First-principles data

[PBEsol] Nb (Im-3m): density of states within about 0.2 eV of the Fermi level = 1.475 states/eV per atom, mean Fermi velocity = 5.752 10⁵ m/s, energy relative to the P6/mmm structure = -211.1 meV/atom
[PBE+D3(BJ)] Br1 Cr1 Li1 N1 (No. 187), external pressure of 4 GPa: density of states within about 0.2 eV of the Fermi level = 0.459 states/eV per atom, spin polarisation near the Fermi level = 82.99 %, largest spin moment on one atom = 2.094 μB
[PBEsol] Nb1 P2 Ta1 (No. 25): density of states within about 0.2 eV of the Fermi level = 0.177 states/eV per atom, mean Fermi velocity = 3.565 10⁵ m/s, shear modulus (Hill average) = 129.3 GPa, Young's modulus (Hill average) = 321.4 GPa, Poisson's ratio (Hill average) = 0.243, longitudinal speed of sound in a polycrystal = 6.511 km/s
[rev-vdW-DF2] K2NiF4-type Sr2MoO4, external pressure of 8 GPa: density of states within about 0.2 eV of the Fermi level = 0.325 states/eV per atom
[PBEsol] Sb3GaAs4 (P3m1), at 3 GPa: density of states within about 0.2 eV of the Fermi level = 0.339 states/eV per atom
[PBE+D3(BJ)] Se6 Sn2 V1 (No. 164): density of states within about 0.2 eV of the Fermi level = 0.359 states/eV per atom, spin polarisation near the Fermi level = 69.22 %, largest spin moment on one atom = 1.397 μB
[PBEsol] SiC (P63/mmc), +2% uniaxial strain along [11-20], other dimensions held: density of states within about 0.2 eV of the Fermi level = 0.111 states/eV per atom
[PBE] Na2BaNBr (P4/mmm): density of states within about 0.2 eV of the Fermi level = 0.301 states/eV per atom
[PBE] Ge2 Pb1 Si1 (No. 160), at the lattice parameters of SnSiGe2: density of states within about 0.2 eV of the Fermi level = 0.134 states/eV per atom
[WC] Mn2FeCo (Pmm2) (remark: doubtful): density of states within about 0.2 eV of the Fermi level = 1.155 states/eV per atom, mean Fermi velocity = 2.724 10⁵ m/s
[PBE] TiNbGa2 (Pmmm), -1.5% biaxial strain in the (001) plane: density of states within about 0.2 eV of the Fermi level = 0.504 states/eV per atom, mean Fermi velocity = 4.746 10⁵ m/s, energy relative to the unstrained cell = 5.666 meV/atom, mean in-plane stress, positive in tension = -3.965 GPa
[LDA] Mo1 W1 (No. 67), external pressure of 12 GPa: density of states within about 0.2 eV of the Fermi level = 0.557 states/eV per atom, mean Fermi velocity = 7.590 10⁵ m/s
[LDA] Co1 Hf1 Ni1 Y1 (No. 26): density of states within about 0.2 eV of the Fermi level = 0.777 states/eV per atom
[PBE] Si2 Ti1 Zr1 (No. 31), +3% strain applied along the [100] axis: density of states within about 0.2 eV of the Fermi level = 0.300 states/eV per atom, energy relative to the unstrained cell = 8.197 meV/atom, uniaxial stress, positive in tension = 5.445 GPa
[r2SCAN] Si6 Ta2 Zr1 (No. 21), (010) in-plane biaxial strain of -1.6%: density of states within about 0.2 eV of the Fermi level = 0.201 states/eV per atom, energy relative to the unstrained cell = 11.53 meV/atom, mean in-plane stress, positive in tension = -7.861 GPa
[r2SCAN] Cd2 Co1 Mg1 O4 (No. 156) (remark: not the ground state): density of states within about 0.2 eV of the Fermi level = 0.147 states/eV per atom, spin polarisation near the Fermi level = -91.06 %, largest spin moment on one atom = 2.438 μB